With optB86b-vdW, we obtain for Th7Rh3 (No. 186) a magnetic moment of 0.00 μB/atom.
With vdW-DF3-opt2, we obtain for B2 YRh (No. 221) a magnetic moment of 0.00 μB/atom.
With PBE0, we obtain for LiCa3OsO6 (No. 167) (remark: in its own antiferromagnetic order) a magnetic moment of 0.00 μB/atom.
With optB86b-vdW, we obtain for B2 ZrCo (Pm-3m) a magnetic moment of 0.38 μB/atom.